First-principles data

* Ti-Pt-Ni-Al compound Ti2PtNiAl2 in P-6m2, (11-20)-oriented surface, slab thickness = 6.5 Å: HSE06 hybrid DFT work function φ 4.80 eV
* Zr-Ti-Al compound Zr2TiAl3 in P63/mmc, (10-10)-oriented surface, slab thickness = 9.3 Å: BEEF-vdW work function φ 4.03 eV
* Cr-Mn-Co compound CrMn2Co in P4/mmm, (110)-oriented surface, slab thickness = 4.0 Å: GGA-PBEsol (remark: doubtful) work function φ 4.78 eV
* AuSb2S2, Te_Sb defect (5-fold site) in a sheet, 1-in-8 replacement: MS-PBEl (remark: doubtful) work function φ 4.55 eV